At the hybrid DFT (HSE06) level, a neutral V_Rh center (site 1 of 3) in Rh4ZrLa2Sb3 (P-4m2) (30-atom supercell, elemental reference states) (remark: doubtful: it includes the strain energy of another functional's geometry) shows a defect formation energy of 1.37 eV.
At the hybrid DFT (HSE06) level, a neutral V_Ga center (site 3 of 5) in Al3Ga5P5As3 (P1) (32-atom supercell, elemental reference states) (remark: doubtful: it includes the strain energy of another functional's geometry) shows a defect formation energy of 3.02 eV.
According to r²SCAN+rVV10, a neutral V_Co center (next to 6 Ga and 3 Hf) in Ga4Co2Hf3 (P3) (27-atom supercell, elemental reference states) (remark: doubtful: it includes the strain energy of another functional's geometry) has a defect formation energy of 1.44 eV.
At the hybrid DFT (HSE06) level, a neutral P_Ru center in filled skutterudite Ru4ThP12 (34-atom supercell, elemental reference states) (remark: doubtful: it includes the strain energy of another functional's geometry) shows a defect formation energy of 5.56 eV.
According to DFT-PBEsol, a neutral Ir_V center in Al2Ir2Mn2VTa (P-4m2) (32-atom supercell, elemental reference states) has a defect formation energy of 1.63 eV.
At the DFT-PBEsol level, a neutral Se vacancy in YInSe3 (R3c) (30-atom cell, from the pure elements) shows a defect formation energy of 2.06 eV.
At the DFT (LDA) level, a neutral V_As center (site 1 of 2) in Al4NAs3 (C2) (48-atom supercell, elemental reference states) (remark: doubtful: it includes the strain energy of another functional's geometry) shows a defect formation energy of 1.77 eV.
According to BEEF-vdW, a neutral Xe_i center in La3CaSe4 (Pm-3m) (32-atom supercell, elemental reference states) (remark: doubtful: it includes the strain energy of another functional's geometry) has a defect formation energy of 6.80 eV.
According to hybrid DFT (HSE06), a neutral V_Ti center (site 1 of 2) in TaTiC (R3m) (24-atom supercell, elemental reference states) (remark: doubtful: it includes the strain energy of another functional's geometry) has a defect formation energy of 4.31 eV.
According to DFT (LDA), a neutral Li_i center in Si6C5Ge (P-4m2) (48-atom supercell, elemental reference states) (remark: doubtful: it includes the strain energy of another functional's geometry) has a defect formation energy of -0.07 eV.
At the DFT (r2SCAN) level, a neutral V_W center (site 1 of 5) in AlW5N6 (P3m1) (48-atom supercell, elemental reference states) shows a defect formation energy of 1.41 eV.
At the r²SCAN+SOC level, a neutral Zr_Ga center in SnGaZr4N2 (P-6m2) (32-atom supercell, elemental reference states) (remark: doubtful: it includes the strain energy of another functional's geometry) shows a defect formation energy of 1.55 eV.
According to DFT (r2SCAN), a neutral Sn_Yb center (11-fold site) in SnYb2 (P6_3/mmc) (supercell size: 36 atoms, chemical potential limit: Sn-rich) has a defect formation energy of 0.10 eV.
At the PET-OMat-S (machine-learned potential) level, a neutral Ba vacancy (site 1 of 3) in Ba3MgTaNbO9 (P3m1) (30-atom cell, from the pure elements) shows a defect formation energy of 8.25 eV.
At the rMS-RPBEl level, a neutral V_Ni center (site 1 of 2) in InNi6Sb (P-6m2) (24-atom supercell, elemental reference states) (remark: doubtful: it includes the strain energy of another functional's geometry) shows a defect formation energy of 0.81 eV.
According to hybrid DFT (HSE06), a neutral In-on-Pd antisite (site 4 of 4) in Mg2Pd9In (P4/mmm) (24-atom cell, from the pure elements) (remark: doubtful: it includes the strain energy of another functional's geometry) has a defect formation energy of -1.24 eV.
According to HSE06+D3(BJ), a neutral H_i center in ZrHf3S7Te (Pm) (24-atom supercell, elemental reference states) (remark: doubtful: it includes the strain energy of another functional's geometry) has a defect formation energy of 0.95 eV.
At the hybrid DFT (HSE06) level, a neutral V_O center (next to 2 Pd and 1 Sb) in Pd3SbO8 (R-3m) (24-atom supercell, elemental reference states) (remark: doubtful: it includes the strain energy of another functional's geometry) shows a defect formation energy of 0.93 eV.
According to r²SCAN+D3(BJ)-ATM, a neutral V_As center (site 4 of 4) in Al3Ga2PAs4 (R3m) (70-atom supercell, elemental reference states) has a defect formation energy of 4.29 eV.
At the BEEF-vdW level, a neutral Ga_Y center in Ga3Cu4AgY2 (P-4m2) (30-atom supercell, elemental reference states) (remark: doubtful: it includes the strain energy of another functional's geometry) shows a defect formation energy of 2.74 eV.
According to hybrid DFT (HSE06), a neutral V_Ni center (12-fold site) in Ni5ZrAs (P4/mmm) (28-atom supercell, elemental reference states) (remark: doubtful: it includes the strain energy of another functional's geometry) has a defect formation energy of 1.53 eV.
According to PET-MAD-S 1.6 (machine-learned potential), a neutral Ta_Nb center in NbTa2Sb (P4_2/mmc) (32-atom supercell, elemental reference states) has a defect formation energy of 0.24 eV.
At the SevenNet-0 (machine-learned potential) level, a neutral Sc_Ni center in Ni4ScMg (F-43m) (24-atom supercell, elemental reference states) shows a defect formation energy of 0.71 eV.
At the DFT (r2SCAN) level, a neutral V_Co center in ZnCo2Zr (P4/mmm) (32-atom supercell, elemental reference states) shows a defect formation energy of 1.10 eV.